DFT results

ωB97X-D3(BJ) run on gas-phase PtF6 + BCl3 ligand-exchange product complex before dissociation into PtClF5 and BCl2F, triplet state finished: B-F internuclear distance for the bond formed in going from reactants to products = 1.33 Å, Mayer bond order (MBO) of the B–F bond created during the reaction = 1.26
ωB97X-D3(BJ) run on reactant complex (RC) for the ligand-exchange reaction ZrHF3 + BH3 → ZrH2F2 + BH2F in the gas phase, S = 0 finished: B-F internuclear distance for the bond formed in going from reactants to products = 3.46 Å, Mayer bond order (MBO) of the B–F bond created during the reaction = 0.00